Computed values

crystal  space group  system  functional  remark  result
orthorhombic CaHfO3  Pnma  (100) surface, ending in 2 O over CaO  r²SCAN  -  outward displacement of the outermost O atoms relative to the slab centre -0.29 Å
ZnO(10-11) surface  P63mc  outermost layer half a layer of Zn, subsurface half a layer of O, Zn, O, O, half a layer of Zn, half a layer of O and 2 Zn and, on the other side, outermost layer half a layer of O, subsurface half a layer of Zn, Zn, half a layer of O, half a layer of Zn and 2 O  r²SCAN  -  average surface energy 1.58 J/m²; tensile surface stress averaged over both faces and all in-plane directions -0.7 N/m
PtSnS(120) surface  Pca21  outermost layer Pt, subsurface Sn2S2, from the bulk band edges  r²SCAN  -  electron affinity (EA) 4.66 eV
Ag2CdSnSe3S  Cm  -  r2SCAN+rVV10  -  calculated minimum direct energy gap 0.24 eV; calculated band gap with SOC 0.21 eV
La2O2(SO4)  C2/c  (310)-oriented surface, outermost layer O, subsurface 4 O, from the bulk band edges  r²SCAN  -  E_vac − E_VBM 6.71 eV
orthorhombic Sb2Se3  -  Al replacing Sb, site 4c at 0.25 0.25 0.44, in the growth that favours it most  r2SCAN+rVV10 with HSE06 band edges  further charges may be stable; The perfect crystal gains by a distortion that a defect or a carrier set off in another calculation, so it is probably unstable at 0 K, and these numbers are for the undistorted form  defect formation enthalpy with the Fermi energy at midgap 1.01 eV
monoclinic HfO2  -  Lu–Sn complex (Lu_Hf–Sn_Hf)  HSE  -  pair binding energy (positive means attraction) for Lu_Hf^+ + Sn_Hf^0 → (Lu_Hf-Sn_Hf)^+ 0.18 eV; pair binding energy (positive means attraction) for Lu_Hf^0 + Sn_Hf^0 → (Lu_Hf-Sn_Hf)^0 0.14 eV; pair binding energy (positive means attraction) for Lu_Hf^- + Sn_Hf^0 → (Lu_Hf-Sn_Hf)^- 0.06 eV; pair binding energy (positive means attraction) for Lu_Hf^- + Sn_Hf^2- → (Lu_Hf-Sn_Hf)^3- -0.35 eV
Mg17GaAl11(001) surface  Cm  outermost layer half a layer of Mg, subsurface 2 Mg, 2 Al, Mg, 2 Mg, Mg and 3 Al  r²SCAN  -  vacuum work function 3.62 eV
Ba2PdO2F2  I4/mmm  (101) surface, ending in F over Ba and, on the other side, ending in PdO over F  r²SCAN  -  average surface energy 0.67 J/m²; tensile surface stress averaged over both faces and all in-plane directions 0.9 N/m
SrBi6O4(PO4)4  P-1  self-trapped hole (STH)  r²SCAN  -  polaron self-trapping energy 0.52 eV; height of the level above the top of the valence band 1.80 eV; structural distortion energy ΔE_dist 1.28 eV
LiBeN  P21/c  interstitial N  r2SCAN with HSE06 band edges  -  number of unpaired electrons per defect of charge +2 1; number of unpaired electrons per defect of charge +1 2; number of unpaired electrons per defect of charge 0 1; number of unpaired electrons per defect of charge -1 0.00; number of unpaired electrons per defect of charge -3 0.00
Ge2Te3(10-10) surface  P-31m  outermost layer 2 Te, subsurface Ge  r2SCAN+rVV10  -  vacuum work function 4.72 eV